First-principles data

Mo(110)-(2×1) with 0.5 ML of O in threefold hollow sites, surface Mo atom (bonded to O and 10 Mo, and to F of the adsorbate; 1.1 Å below the adsorbate-free surface's top heavy atom; one of 4 alike) beside the adsorbed product of the step WF6 → WF5* + F*, surface coverage 0.89 nm⁻²
functional: PBEsol ΔSCF on r²SCAN+rVV10 geometries
remark: its lab check passed, but had no case like this; the product may have lower forms
core-level Mo 3d5/2 binding energy (from the Fermi level, calibrated to one measured line): 228.06 eV
core-level Mo 3d5/2 binding-energy shift (relative to the substrate's own line): 0.17 eV